rev-vdW-DF2 run on Ru(PF3)4 adsorbed on Ru/Si-terminated CsCl-type RuSi(110) finished: shortest bond from adsorbate Ru to surface Si = 2.52 Å, shortest bond from adsorbate Ru to surface Ru = 2.96 Å, shortest bond from adsorbate P to surface Ru = 2.52 Å, longest Ru-P bond length within the adsorbate = 2.42 Å, longest F-P bond length within the adsorbate = 1.64 Å